DFT results

## MoSSe, sheet, -1.5% biaxial strain in its plane
GFN1-xTB (tight binding) results
lowest optical phonon at the zone centre (negative if imaginary): 105.3 cm⁻¹

## Zn$_2$SSe (space group Pmn2$_1$), +1.6% equibiaxial strain in (010)
DFT (r2SCAN) results
volume: 21.5 Å³ per atom

## Cd$_3$ZnTe$_2$Se$_2$ (space group Cmm2), +1.5% [010] uniaxial strain, lateral dimensions fixed
Stillinger-Weber (force field) results
energy relative to the unstrained cell: 1.747 meV/atom
uniaxial stress, positive in tension: 1.248 GPa

## ScNbC2 (space group P4/mmm)
MACE-MPA-0 (machine-learned potential) results
bulk modulus: 228 GPa

## cubic rubidium cadmium trifluoride
DFT (PBEsol) results
volume: 17.3 Å³ per atom

## TiNb$_3$O$_8$ (space group Immm), under 4 GPa
SCAN results
density of states within about 0.4 eV of the Fermi level: 0.337 states/eV per atom

## Nb4AsP3 (space group Cm)
DFT (PBE) results
remark: doubtful: it includes the strain energy of another functional's geometry
energy relative to the C2 order: -6.287 meV/atom

## delafossite CuYO$_2$ (space group R$\bar{3}$m)
DFT (PBEsol) results
lattice constant a: 3.512 Å
lattice constant c: 16.93 Å
density: 5.081 g/cm³
mean distance to the nearest neighbour: 1.922 Å
shortest distance from Y to its first shell of neighbours: 2.268 Å
longest distance from Y to its first shell of neighbours: 2.268 Å
experimental value: a = 3.533, c = 17.136 Å (delafossite)